Q: What does MS0 give for Hf4GaGeC2 [P-6m2, hexagonal]?
A: The density of states within about 0.2 eV of the Fermi level is 0.322 states/eV per atom.

Q: What does DFT (PBEsol) give for Li2TiSe3 [Imm2, orthorhombic]?
A: The shear modulus (Hill average) is 7.03 GPa, the Young's modulus (Hill average) is 19.54 GPa, the Poisson's ratio (Hill average) is 0.389, the longitudinal speed of sound in a polycrystal is 3.348 km/s and the transverse speed of sound in a polycrystal is 1.427 km/s.

Q: What does r2SCAN+D4 give for Lu3CuO6 [P-1]?
A: The mean electron effective mass is 1.68 electron masses.

Q: What does DFT (PBEsol) give for YAu2 [I4/mmm, tetragonal] (cell parameters taken from HfAu2)?
A: The bulk modulus is 205 GPa.

Q: What does WC give for NbAsP [C2/m, monoclinic]?
A: The formation energy is -0.66 eV per atom.

Task: estimate the HSE06 hybrid DFT result for Ag3Te2 [P4mm, tetragonal].
Answer: lowest optical phonon at the zone centre (negative if imaginary) 47.66 cm⁻¹

Task: estimate the OFR2 result for Zr4CN3 [I4/mmm].
Answer: volume 12.2 Å³ per atom

Q: What does HSE06 hybrid DFT give for ordered In0.25Ga0.5Al0.25Sb [Amm2, orthorhombic] (-1% isotropic strain within the (100) plane)?
A: The computed band gap is 0.84 eV.

Q: What does DFT-LDA give for AgCu5 [P4/mmm, tetragonal] (ε_[110] = -1.5%, uniaxial)?
A: The density of states within about 0.2 eV of the Fermi level is 0.282 states/eV per atom.

Q: What does HSE06 hybrid DFT give for Y4CS2 [Cmmm]?
A: The computed band gap is 0.00 eV.

Q: What does PET-OMAD-S (machine-learned potential) give for Ag2HgSnS2Te2 [Fmm2, orthorhombic] (remark: without LO-TO splitting)?
A: The highest zone-center phonon frequency is 289 cm⁻¹.

Task: estimate the HSE06 hybrid DFT result for Zr2N2Se [P63/mmc] (at 4 GPa).
Answer: change in volume -2.312 %

Q: What does r2SCAN meta-GGA give for Cu2CdSiSe4 [Pmn21] (+2% uniaxial strain along [100])?
A: The energy relative to the unstrained cell is 1.943 meV/atom and the uniaxial stress, positive in tension is 1.394 GPa.

Q: What does B3PW91 give for zircon-type HfSiO4 (+1.5% axial strain along [001] at fixed cross-section)?
A: The computed band gap is 7.38 eV.
Measurements on unstrained HfSiO4 (amorphous) find a band gap of 6.0 eV.

Q: What does r2SCAN meta-GGA give for CaZnGa2Al [I-4m2] (+3% biaxial strain in the (001) plane)?
A: The volume is 20.0 Å³ per atom.

Task: estimate the r2SCAN meta-GGA result for TaNi5 [F-43m] (+2.4% uniaxial strain along [111]).
Answer: lattice constant a 6.542 Å, density 11.26 g/cm³, mean distance to the nearest neighbour 2.422 Å, shortest distance from Ta to its first shell of neighbours 2.686 Å, longest distance from Ta to its first shell of neighbours 2.900 Å and mean transverse strain -0.632 %

Q: What does r2SCAN meta-GGA give for CaPdF6 [Fm-3m, cubic]?
A: The static dielectric constant is 4.4.

Task: estimate the rVV10 result for W2C3 [P63/mmc].
Answer: density of states within about 0.2 eV of the Fermi level 0.158 states/eV per atom

Task: estimate the r2SCAN+D3(BJ)-ATM+SOC result for ScAg3As2O8 [C2/m, monoclinic] (ε_[010] = +1%, uniaxial).
Answer: energy relative to the unstrained cell 0.509 meV/atom and uniaxial stress, positive in tension 1.228 GPa

Task: estimate the HSE06 hybrid DFT result for Zr3N2 [R-3m].
Answer: density of states within about 0.2 eV of the Fermi level 0.292 states/eV per atom

Q: What does PET-MAD-S 1.6 (machine-learned potential) give for InGaBAs3 [Imm2, orthorhombic]?
A: The elastic Debye temperature is 337.6 K.

Q: What does r2SCAN meta-GGA give for ordered AgCl0.75Br0.25 [I-42m, tetragonal]?
A: The lattice constant a is 6.051 Å, the lattice constant c is 12.10 Å, the density is 4.631 g/cm³, the mean distance to the nearest neighbour is 2.606 Å, the shortest distance from Ag to its first shell of neighbours is 2.592 Å and the longest distance from Ag to its first shell of neighbours is 2.701 Å.

Q: What does vdW-DF3-opt1 give for atokite (Pd3Sn) (+1% isotropic strain within the (110) plane) (remark: without LO-TO splitting)?
A: The highest zone-center phonon frequency is 212 cm⁻¹.

Task: estimate the SevenNet-l3i5 (machine-learned potential) result for ordered TiNbSe0.75S0.25 [I4mm, tetragonal] (remark: doubtful: it includes the strain energy of another functional's geometry).
Answer: energy of mixing from TiNbSe and TiNbS in the P4/nmm structure 5.638 meV/atom

Task: estimate the r2SCAN meta-GGA result for BaSrMgAs2 [Cmc2_1, orthorhombic] (external pressure of 0.5 GPa).
Answer: volume 30.2 Å³ per atom

Q: What does SevenNet-0 (machine-learned potential) give for YSi2 [P6/mmm, hexagonal] ([0001], [1-100] shear strain component = +2.4%)?
A: The lowest optical phonon at the zone centre (negative if imaginary) is -43.29 cm⁻¹.

Q: What does r2SCAN meta-GGA give for Al4As3Sb [Pmm2] (at 3 GPa)?
A: The lattice constant a is 4.049 Å, the lattice constant b is 8.108 Å, the lattice constant c is 5.719 Å, the density is 4.020 g/cm³, the mean distance to the nearest neighbour is 2.455 Å and the shortest distance from Sb to its first shell of neighbours is 2.587 Å.

Q: What does DFT (PBEsol) give for AgAlS2 [P3m1, trigonal]?
A: The energy relative to the R-3m structure is 8.84 meV/atom.

Task: estimate the DFT (PBEsol) result for Ba3Lu2O7 [I4/mmm, tetragonal] (-1% isotropic strain within the (110) plane).
Answer: density of states within about 0.4 eV of the Fermi level 0.815 states/eV per atom, energy relative to the unstrained cell 1.870 meV/atom and mean in-plane stress, positive in tension -1.975 GPa

Task: estimate the HSE06 hybrid DFT result for Sc2Co2Al [Immm, orthorhombic].
Answer: formation energy -0.24 eV per atom

Task: estimate the r2SCAN meta-GGA result for HfZrN2 [P4/mmm].
Answer: density 10.46 g/cm³, mean distance to the nearest neighbour 2.277 Å, lattice constant a 3.222 Å, lattice constant c 4.554 Å and shortest distance from Zr to another atom 2.277 Å

Q: What does r2SCAN meta-GGA give for Zr2MoRh [Fm-3m]?
A: The volume is 17.9 Å³ per atom.